Simulation summary

| Compound | Case | Method | Pb-I distance (min.) [Å] |
|---|---|---|---|
| gaseous PbI3⁺ | singlet, rearranged, cation of: lead triiodide | ωB97X-D3(BJ) | 2.677 |